Computed values

RPBE at r2SCAN's lattice predicts that the complex formed by Ca replacing Ga and Si replacing Ga (Ca_{Ga}–Si_{Ga}) in β-gallium oxide (defect charge 0, Ga_6c and Ga_4c sites, C1 point symmetry) has a mean separation of the defect's silicon atom from 4 neighbouring oxygen atoms of 1.649 angstrom.